Q: What does PBEsol on HSE06 geometries give for the niobium–barium complex (NbHf–BaHf) in baddeleyite-type hafnia (charge -2, spin 1/2, about C1 symmetry, nucleus: Ba with 7 O at 2.37 to 2.59 Å, part of the defect, 3.34 Å from the atom with the most spin) (remark: the sign means little, as η is near 1)?
A: The quadrupole coupling eQVzz/h of ¹³⁷Ba is -81.8 MHz.